Computed values

* rhombohedral zinc cyanamide (ZnCN2) (#166): PET-MAD-S 1.6 (machine-learned potential) elastic constant C44 18.60 GPa, Poisson's ratio (Hill average) 0.358, longitudinal speed of sound in a polycrystal 6.380 km/s, transverse speed of sound in a polycrystal 2.996 km/s, elastic Debye temperature 457.7 K
* tetragonal Bi1 Cu1 F1 Sr1 (#129): PET-MAD-S 1.6 (machine-learned potential) shear modulus (Hill average) 18.42 GPa, Young's modulus (Hill average) 49.42 GPa, elastic constant C11 71.95 GPa, elastic constant C12 51.26 GPa, elastic constant C13 43.51 GPa, elastic constant C33 56.46 GPa
* monoclinic Au1 Cl2 I1 K1 Rb3 (#6): r2SCAN meta-GGA lowest optical phonon at the zone centre (negative if imaginary) 27.82 cm⁻¹, mean electronic relative permittivity 2.707, long-wavelength refractive index (mean over directions) 1.645
* tetragonal Au2 S4 W1 (#121): r2SCAN+rVV10 formation energy -0.3 eV per atom
* trigonal Co3 Fe2 Ge1 (#164): rSCAN density of states within about 0.2 eV of the Fermi level 0.248 states/eV per atom, spin polarisation near the Fermi level 18.08 %, largest spin moment on one atom 3.100 μB
* cubic In1 Pd1 Sn1 (#216): r2SCAN+D3(BJ)-ATM volume 22 Å³ per atom
* tetragonal Al2 Sr1 Te4 (#97): DD-RSH-CAM computed band gap 2.4 eV
* monoclinic N3 O2 S1 Sc6 (#12): HSE06 hybrid DFT bulk modulus 176 GPa